Computed values

CeLiO2 [P2_1/c, monoclinic] by r2SCAN+U → elastic constant (C11) 208 GPa, elastic constant (C12) 87.9 GPa, elastic constant (C13) 47.8 GPa, elastic constant (C22) 235 GPa, elastic constant (C23) 80.3 GPa, elastic constant (C33) 150 GPa
Cu9Al2Ge [P4/mmm] by r2SCAN → elastic constant (C11) 194 GPa, elastic constant (C12) 123 GPa, elastic constant (C13) 133 GPa, elastic constant (C33) 185 GPa, elastic constant (C44) 87.1 GPa, elastic constant (C66) 89.1 GPa
MnCrV6 [Amm2, orthorhombic] by r2SCAN → elastic constant (C11) 197 GPa, elastic constant (C12) 54.8 GPa, elastic constant (C13) 104 GPa, elastic constant (C22) 209 GPa, elastic constant (C23) 14.2 GPa, elastic constant (C33) 153 GPa
Zn2MgS3 [Imm2, orthorhombic] by r2SCAN → elastic constant (C11) 120 GPa, elastic constant (C12) 34.4 GPa, elastic constant (C13) 58.5 GPa, elastic constant (C22) 119 GPa, elastic constant (C23) 61.0 GPa, elastic constant (C33) 95.5 GPa
SrTiF6 (strontium hexafluorotitanate) [Fm-3m, cubic] by r2SCAN → elastic constant (C11) 142 GPa, elastic constant (C12) 9.5 GPa, elastic constant (C44) 6.1 GPa
C26H24N2O6 [P-1, triclinic] by r2SCAN+rVV10 → elastic constant (C44) 5.0 GPa, elastic constant (C55) 2.6 GPa, elastic constant (C66) 7.5 GPa, elastic constant (C14) 0.3 GPa, elastic constant (C15) 0.5 GPa, elastic constant (C16) -1.4 GPa
Rh2Ba8O [C2/m, monoclinic] by r2SCAN+rVV10 → elastic constant (C44) 3.6 GPa, elastic constant (C55) 2.4 GPa, elastic constant (C66) 11.9 GPa, elastic constant (C15) 2.0 GPa, elastic constant (C25) -2.3 GPa, elastic constant (C35) 0.0 GPa
Pd3NiTi3As4 [Pm, monoclinic] by r2SCAN → elastic constant (C46) -1.2 GPa
VFe2S3 [P2_1/m, monoclinic] by r2SCAN+rVV10 → elastic constant (C11) 42.6 GPa, elastic constant (C12) 17.8 GPa, elastic constant (C13) 30.7 GPa, elastic constant (C22) 116 GPa, elastic constant (C23) 25.4 GPa, elastic constant (C33) 90.9 GPa
Sn2Ni2Ca [C2/m, monoclinic] by r2SCAN → elastic constant (C46) 4.4 GPa
ZnPt2Ni [Cmmm, orthorhombic] by r2SCAN → elastic constant (C44) 113 GPa, elastic constant (C55) 67.9 GPa, elastic constant (C66) 109 GPa
CaSe2 [I4/mcm] by r2SCAN → elastic constant (C11) 87.0 GPa, elastic constant (C12) 61.3 GPa, elastic constant (C13) 19.5 GPa, elastic constant (C33) 88.0 GPa, elastic constant (C44) 27.0 GPa, elastic constant (C66) 68.1 GPa
VAg2SrS4 [I222, orthorhombic] by r2SCAN → elastic constant (C44) 16.2 GPa, elastic constant (C55) 13.7 GPa, elastic constant (C66) 18.6 GPa
BiSr4SbO [Cmcm, orthorhombic] by r2SCAN+rVV10 → elastic constant (C44) 25.9 GPa, elastic constant (C55) 36.1 GPa, elastic constant (C66) 26.1 GPa
RhLaCaGe2 [C2/m, monoclinic] by r2SCAN → elastic constant (C46) 3.0 GPa
HfGa2 [I41/amd] by r2SCAN → elastic constant (C11) 203 GPa, elastic constant (C12) 81.8 GPa, elastic constant (C13) 67.7 GPa, elastic constant (C33) 192 GPa, elastic constant (C44) 73.0 GPa, elastic constant (C66) 88.8 GPa
BaCaGa2Al2 [P-3m1] by r2SCAN → elastic constant (C11) 110 GPa, elastic constant (C12) 25.8 GPa, elastic constant (C13) 24.4 GPa, elastic constant (C33) 49.2 GPa, elastic constant (C44) 28.9 GPa, elastic constant (C14) -1.6 GPa
CuPt3Sr2Si4 [P-4m2, tetragonal] by r2SCAN → elastic constant (C11) 193 GPa, elastic constant (C12) 62.6 GPa, elastic constant (C13) 98.3 GPa, elastic constant (C33) 172 GPa, elastic constant (C44) 62.6 GPa, elastic constant (C66) 32.0 GPa
HfY2N3 [Immm, orthorhombic] by r2SCAN → elastic constant (C11) 406 GPa, elastic constant (C12) 92.9 GPa, elastic constant (C13) 115 GPa, elastic constant (C22) 412 GPa, elastic constant (C23) 94.9 GPa, elastic constant (C33) 402 GPa
MgNa4Si2Te6 [C2, monoclinic] by r2SCAN+rVV10 → elastic constant (C44) 14.0 GPa, elastic constant (C55) 19.6 GPa, elastic constant (C66) 16.1 GPa, elastic constant (C15) -2.8 GPa, elastic constant (C25) 3.1 GPa, elastic constant (C35) -1.1 GPa
Bi6O5F8 [P1, triclinic] by r2SCAN → elastic constant (C44) 33.6 GPa, elastic constant (C55) 42.1 GPa, elastic constant (C66) 34.1 GPa, elastic constant (C14) -7.5 GPa, elastic constant (C15) -7.2 GPa, elastic constant (C16) -1.8 GPa
PtRh2V3 [Imma, orthorhombic] by r2SCAN → elastic constant (C44) 140 GPa, elastic constant (C55) 193 GPa, elastic constant (C66) 142 GPa
NiCo3Sb12 [R-3, rhombohedral] by r2SCAN → elastic constant (C15) -0.1 GPa
InWO4 [Cmmm] by r2SCAN+U → elastic constant (C44) 71.7 GPa, elastic constant (C55) 127 GPa, elastic constant (C66) 37.0 GPa
HfFe6Al6 [Immm] by r2SCAN → elastic constant (C44) 60.0 GPa, elastic constant (C55) 114 GPa, elastic constant (C66) 68.5 GPa
KCrVCl6 [P-31c] by r2SCAN+U+rVV10 → elastic constant (C11) 55.7 GPa, elastic constant (C12) 23.7 GPa, elastic constant (C13) 16.2 GPa, elastic constant (C33) 22.5 GPa, elastic constant (C44) 11.2 GPa, elastic constant (C15) 5.1 GPa
orthorhombic TiY2O5 by r2SCAN → elastic constant (C11) 214 GPa, elastic constant (C12) 93.5 GPa, elastic constant (C13) 99.5 GPa, elastic constant (C22) 255 GPa, elastic constant (C23) 121 GPa, elastic constant (C33) 240 GPa
C12H12CoN10O2 [Aea2] by r2SCAN+rVV10 → elastic constant (C11) 68.1 GPa, elastic constant (C12) 56.0 GPa, elastic constant (C13) 16.5 GPa, elastic constant (C22) 84.1 GPa, elastic constant (C23) 14.3 GPa, elastic constant (C33) 25.2 GPa
Al11PdSr [C2/m, monoclinic] by r2SCAN → elastic constant (C46) -7.1 GPa
In3Ni2La4 [P2/m, monoclinic] by r2SCAN → elastic constant (C11) 96.1 GPa, elastic constant (C12) 36.8 GPa, elastic constant (C13) 37.7 GPa, elastic constant (C22) 78.3 GPa, elastic constant (C23) 45.7 GPa, elastic constant (C33) 65.1 GPa
Mg3V5O16B4 [P1, triclinic] by r2SCAN+U → elastic constant (C24) -4.6 GPa, elastic constant (C25) 1.5 GPa, elastic constant (C26) -2.6 GPa, elastic constant (C34) 8.3 GPa, elastic constant (C35) 0.8 GPa, elastic constant (C36) -3.4 GPa
Sn3AgSe6 [R3, rhombohedral] by r2SCAN+rVV10 → elastic constant (C11) 95.6 GPa, elastic constant (C12) 48.6 GPa, elastic constant (C13) 29.9 GPa, elastic constant (C33) 59.0 GPa, elastic constant (C44) 12.7 GPa, elastic constant (C14) -0.8 GPa